Simulation summary

[HSE06, on the structure from r2SCAN] CaAg3F6 in Cmmm: electronic dielectric constant = 3.15
[r²SCAN] Li3Mn2N2 in Pmma: rigidity modulus = 56 GPa, E-modulus = 133 GPa
[r2SCAN+rVV10] (110) ZnIn2SnSb4 surface in I-42m: E_surf = 0.6 J m-2
[r2SCAN+rVV10] RbHf4B2BiSe2 in P6_3/mmc: rigidity modulus = 63 GPa, E-modulus = 155 GPa